Calculated properties

Formula, Symmetry, Functional, Remark, Result
orthorhombic Pb2SnSSe2, "Imm2, orthorhombic", HSE06, -, calculated bandgap 0.3 eV
tetragonal Ti3FeRh2, "P4/mmm, tetragonal", optB88-vdW, doubtful: it includes the strain energy of another functional's geometry, ΔEf -0.7 eV/atom